At the hybrid DFT (HSE06) level, Y₆Pt₂Te₃Se (C2/m) shows a calculated SOC-corrected band gap of 0.00 eV.